{"formula": "Ga1 Lu1 O3", "sg": "P3m1", "case": "-1.2% biaxial strain in the (0001) plane", "xc": "GGA-PBEsol", "density [g/cm3]": 8.160, "shortest Ga–X distance (X in the first shell) [Å]": 1.839, "longest center-to-vertex distance in the Ga coordination polyhedron [Å]": 1.920, "lattice strain perpendicular to the (0001) planes [%]": 2.255, "measured": "unstrained Ga1 Lu1 O3 (phase not stated): density = 8.8 g/cm³"}
{"formula": "Sc1 V1 Zn2", "sg": "P4/mmm", "case": "spins alternating (001) planes", "xc": "GGA-PBEsol", "density [g/cm3]": 6.032, "average nearest-neighbor distance [Å]": 2.685}
{"formula": "Cu1 I2 Li1", "sg": "P4/mmm", "xc": "GGA-PBE", "density [g/cm3]": 5.388, "average nearest-neighbor distance [Å]": 2.916, "a-axis length [Å]": 4.123, "lattice constant c [Å]": 5.878, "mean bond length between the I site and its 6 nearest neighbours [Å]": 2.924}
{"formula": "C1 Ge1 Pb1 Sn1", "sg": "P3m1", "xc": "GGA-PBEsol", "density [g/cm3]": 7.700, "average nearest-neighbor distance [Å]": 2.422, "a-axis length [Å]": 3.578, "lattice constant c [Å]": 15.97, "mean radius of the first coordination shell around the lead site [Å]": 2.262}
{"formula": "Co3 Ta1 Ti2", "sg": "P4/mmm", "xc": "LDA", "density [g/cm3]": 10.01, "average nearest-neighbor distance [Å]": 2.480, "a-axis length [Å]": 2.853, "lattice constant c [Å]": 9.238, "mean radius of the first coordination shell around the cobalt site [Å]": 2.686}
{"formula": "Co1 Ni2 Pt1 Si8", "sg": "P4mm", "xc": "GGA-PBE", "density [g/cm3]": 5.931, "average nearest-neighbor distance [Å]": 2.352, "a-axis length [Å]": 3.861, "lattice constant c [Å]": 11.20, "mean bond length between the Pt site and its 8 nearest neighbours [Å]": 2.501}
{"formula": "Ag1 S1 Sb1 Se1", "sg": "P2_1/m", "xc": "GGA-PBEsol", "density [g/cm3]": 6.582, "average nearest-neighbor distance [Å]": 2.728, "a-axis length [Å]": 6.643, "cell length b [Å]": 4.004, "lattice constant c [Å]": 6.884, "conventional-cell β [°]": 110.1}
{"formula": "CsCuCl2", "sg": "Cmcm", "xc": "GGA-PBE", "density [g/cm3]": 3.891, "average nearest-neighbor distance [Å]": 2.593, "a-axis length [Å]": 4.147, "cell length b [Å]": 18.34, "lattice constant c [Å]": 6.001, "mean bond length between the Cu site and its 5 nearest neighbours [Å]": 2.644}
{"formula": "Ge1 Hf2 O8 Si1", "sg": "I-4", "xc": "r²SCAN", "density [g/cm3]": 8.147, "average nearest-neighbor distance [Å]": 1.781, "a-axis length [Å]": 4.780, "lattice constant c [Å]": 10.45}
{"formula": "Hf1 S2", "sg": "P6_3mc", "xc": "r2SCAN+D3(BJ)", "density [g/cm3]": 5.985, "average nearest-neighbor distance [Å]": 2.534, "a-axis length [Å]": 3.622, "mean bond length between the Hf site and its 6 nearest neighbours [Å]": 2.534, "measured": "Hf1 S2 (P-3m1): density = 6.18 g/cm³ (pycnometry)"}
{"formula": "AlB2-type ZrB2", "sg": "P6/mmm", "xc": "GGA-PBE", "density [g/cm3]": 6.071, "average nearest-neighbor distance [Å]": 2.070, "a-axis length [Å]": 3.171, "lattice constant c [Å]": 3.545, "mean bond length between the Zr site and its 12 nearest neighbours [Å]": 2.548, "measured": "density = 6.17 g/cm³ (ceramic, hot-pressed), a = 3.17 Å (AlB2 type)"}
{"formula": "γ-CuCl", "xc": "GGA-PBE", "density [g/cm3]": 4.084, "average nearest-neighbor distance [Å]": 2.356, "a-axis length [Å]": 5.440, "mean bond length between the Cl site and its 4 nearest neighbours [Å]": 2.356, "measured": "density = 4.1 g/cm³, a = 5.406 Å (γ, cubic, 298 K)"}